| Formula | Functional | Remark | Formation energy referenced to solid Mo and gas-phase CH4, H2O, NH3 and H2 [eV] |
|---|---|---|---|
| Mo(CO)2(NO) on the (110) surface of molybdenum | optB88-vdW//rev-vdW-DF2 | the same calculation in rev-vdW-DF2 missed its lab check; some starts fell apart, so it may be short-lived | 2.14 |